revPBE+D3(BJ) gives an atomically thin sheet of GeSSe (#156) (1 layer) (remark: doubtful) an electron affinity χ of 5.95 eV.
PET-MAD-S 1.6 (machine-learned potential) gives MoTa2TiSi8 (#25) a bulk modulus K of 151 GPa.
r2SCAN+rVV10 predicts that a sheet of Mg4H2O5 (P-3m1) (2 layers) has an E_vac − E_VBM of 3.88 eV.
PBE predicts that a sheet of PbO has an electron affinity χ of 2.01 eV.
PBEsol gives Zn6Cd2S7Se (#156) a lattice parameter a of 3.883 Å and a lattice parameter c of 25.65 Å.
PBEsol predicts that InGa2AlP4 (Cm) has a volume per atom of 21.4 Å³/atom.
PBE predicts that VHfSi4 (#38) has an enthalpy of formation of -0.39 eV atom⁻¹.
PBE+D3(BJ) predicts that a sheet of In3GaTe2Se2 (Cm) (2 layers) has a computed Eg of 0.83 eV.
PBE0 gives AlInMgO4 (#160) a computed lowest direct band-gap energy E_dir of 4.976 eV.
PBE0@PBE predicts that a B-for-Ga substitution (B_Ga) in ordered Ga0.5Al0.5N (#156) (1 in 9) has a computed widest band gap in the vicinity of the Fermi level of 4.731 eV and a computed HOMO-LUMO gap of 4.731 eV.
PBE+D3(BJ) gives an atomically thin sheet of WTa2S6 (#8) (2 layers) an E_vac − EF of 5.91 eV.
PBEsol predicts that a (100)-oriented surface of Al4CuRh (#97) (9.1 Å film) (remark: doubtful) has a density of states N(E) averaged over approximately EF ± 0.2 eV of 0.395 states/eV per atom.
PBEsol gives a (010)-oriented surface of Ti2NbHf2C5 (#44) (8.9 Å film) an average distance from each atom to its closest neighbor of 2.164 Å, a vertical distance between the film's topmost and bottommost nuclei of 6.851 Å and a minimum interatomic distance of 2.067 Å.
PBEsol gives Fe substituting for Cu in CoCu (P63/mmc) (1 in 18) a density of states N(E) averaged over approximately EF ± 0.4 eV of 1.007 states/eV per atom, a DOS spin polarization near EF of -62.65 %, a M_tot per cell of 29.66 μB and a maximum spin magnetic moment on a single atom of 2.564 μB.
PBEsol gives an atomically thin sheet of BN (under +1.6% of biaxial strain in its plane) a lattice parameter a of 2.544 Å and a vertical height h between the lowest and highest atoms of 0.000 Å.
PBE gives Ti substituting for Nb in LaNbO4 (I41/a) (1 in 4) (remark: doubtful) an energy of substitution of 1.81 eV.